Simulation summary

| Formula | Space group | Theory | Remark | Result |
|---|---|---|---|---|
| InAl₆Sb₅As₂ | Imm2 | HSEsol | - | calculated band gap 1.4 eV |
| PbCr₃O₄F₆ | Fm3̄m | PBE+U | - | magnetic moment 0.4 μB per atom |
| In₂GaAs₃ | P3m1 | PBEsol | doubtful: it includes the strain energy of another functional's geometry | formation energy -0.2 eV per atom |
| Ag₃CdNiSe₄ | P4̄3m | PET-OMat-S (machine-learned potential) | - | formation energy -0.1 eV per atom |